m-zirconia, Se dopant on an O site, charge 0, on the O site with 3 Zr at 2.05 to 2.16 Å, atom: Zr with 7 O at 2.05 to 2.32 Å and 1 Se at 3.39 Å, 3.4 Å from the defect
functional: HSE06 ΔSCF on r2SCAN geometries
remark: such values missed their lab check, which had only other elements
Zr 3d BE shift vs. pristine crystal: 0.15 eV